{"formula": "ZrTa3CrN5", "sg": "R3m", "xc": "GGA-PBEsol", "calculated bandgap energy [eV]": 0.0}
{"formula": "La3Cu3Sb4", "sg": "I-43d", "case": "-1.5% biaxial strain in the (110) plane", "xc": "GGA-PBEsol", "calculated lowest direct band-gap energy E_dir [eV]": 0.282}
{"formula": "SrAuAs", "sg": "P-6m2, #187", "case": "+1.6% biaxial strain parallel to (0001)", "xc": "v2-sregTM", "DOS within ~0.2 eV of EF [states/eV per atom]": 0.048}
{"formula": "TiPt7", "sg": "I4/mmm, #139", "xc": "r²SCAN", "volume per atom [Å3/atom]": 15}
{"formula": "Cu2CaGeTe4", "sg": "I-4, #82", "xc": "GGA-PBEsol", "volume per atom [Å3/atom]": 30}
{"formula": "CrPd12Sn3", "sg": "P4/mmm, #123", "xc": "GGA-PBEsol", "volume per atom [Å3/atom]": 15}
{"formula": "C7H6As2", "sg": "P21, #4", "case": "lattice parameters set to C7H6P2 values", "xc": "r2SCAN+D3(BJ)", "remark": "doubtful", "hole effective mass (harmonic mean over directions) [m₀]": 1.752}
{"formula": "C12H16NiO2Se8", "sg": "P-1, #2", "case": "lattice parameters set to C12H16NiO2S8 values", "xc": "r2SCAN+D3(BJ)", "me* [m₀]": 1.56}
{"formula": "Y3Sc2SiTe5", "sg": "C2/m, #12", "case": "-1.6% biaxial strain parallel to (010)", "xc": "r²SCAN", "a [angstrom]": 13.32, "lattice parameter b [angstrom]": 6.026, "lattice constant c [angstrom]": 8.354, "ρ_calc [g/cm3]": 5.349, "average distance from each atom to its closest neighbor [angstrom]": 2.881, "minimum distance from Si to its nearest neighbors [angstrom]": 2.731}
{"formula": "Re4Fe7RhSi4", "sg": "P-43m, #215", "xc": "MACE-MPA-0 (machine-learned potential)", "volume per atom [Å3/atom]": 12}
{"formula": "Fe5Sn", "sg": "Cmmm, #65", "xc": "r²SCAN", "calculated bandgap energy [eV]": 0.0}
{"formula": "Pd4In", "sg": "Imma, #74", "xc": "GGA-PBEsol", "DOS within ~0.2 eV of EF [states/eV per atom]": 0.759}
{"formula": "CsSrH3", "sg": "Pm-3m, #221", "case": "under uniaxial strain of +2% in the [001] direction", "xc": "r²SCAN", "strain energy [meV per atom]": 0.874, "stress along the uniaxial loading direction (positive for tension) [GPa]": 0.829}
{"formula": "MoSe2", "sg": "P21/m, #11", "case": "-3.6% biaxial strain parallel to (001)", "xc": "r2SCAN+D3(BJ)", "volume per atom [Å3/atom]": 20}
{"formula": "Nb2MoNi", "sg": "Fm-3m, #225", "xc": "SOGGA11", "volume per atom [Å3/atom]": 16}
{"formula": "MnFe3Te4", "sg": "P-42m, #111", "xc": "HSE", "maximum local spin moment [μ_B]": 4.443}